wurtzite GaN co-doped with Ca (8.33% of cation sites) and Nb (4.17% of cation sites), stress-free, one quasi-random Ga42Ca4Nb2N48 cell by r²SCAN (remark: not checked against measurements) => static dielectric tensor component ε_11 = ε_22 at constant strain (3 ∥ c) 10.46, ε_zz (static, z ∥ c) at constant strain 11.70
BeO (wurtzite), Zn content 25% of cation sites, stress-free, one quasi-random Be36Zn12O48 cell by r²SCAN+rVV10 (remark: not checked against measurements) => static dielectric tensor component ε_11 = ε_22 at constant strain (3 ∥ c) 7.72, ε_zz (static, z ∥ c) at constant strain 8.58, ε_xx^∞ (x ⊥ c) 3.24, ion-clamped dielectric constant parallel to c 3.31
wurtzite GaN co-doped with Ca (12.5% of cation sites) and Ge (12.5% of cation sites), stress-free, one quasi-random Ga36Ca6Ge6N48 cell by GGA-PBEsol (remark: not checked against measurements) => static dielectric tensor component ε_11 = ε_22 at constant strain (3 ∥ c) 11.10, ε_zz (static, z ∥ c) at constant strain 11.95
wurtzite GaN co-doped with Be (12.5% of cation sites) and Ge (12.5% of cation sites), stress-free, one quasi-random Ga36Be6Ge6N48 cell by LDA (remark: not checked against measurements) => static dielectric tensor component ε_11 = ε_22 at constant strain (3 ∥ c) 10.05, ε_zz (static, z ∥ c) at constant strain 11.22
wurtzite ZnS with Cd on 33.3% of the cation sites, stress-free, one quasi-random Zn32Cd16S48 cell by r²SCAN+rVV10 (remark: not checked against measurements) => static dielectric tensor component ε_11 = ε_22 at constant strain (3 ∥ c) 8.47, ε_zz (static, z ∥ c) at constant strain 8.97, ε_xx^∞ (x ⊥ c) 5.44, ion-clamped dielectric constant parallel to c 5.55
wurtzite ZnS with Ca on 4.17% of the cation sites, stress-free, one quasi-random Zn46Ca2S48 cell by GGA-PBEsol (remark: not checked against measurements) => static dielectric tensor component ε_11 = ε_22 at constant strain (3 ∥ c) 8.70, ε_zz (static, z ∥ c) at constant strain 9.28, ε_xx^∞ (x ⊥ c) 5.92, ion-clamped dielectric constant parallel to c 6.04
indium-doped wurtzite Zn0.67Mg0.33O (4.17% of the cation sites) with 2.08% compensating cation vacancies, stress-free, one quasi-random Zn29Mg16In2O48 cell by r²SCAN+rVV10 (remark: not checked against measurements) => static dielectric tensor component ε_11 = ε_22 at constant strain (3 ∥ c) 7.34, ε_zz (static, z ∥ c) at constant strain 9.51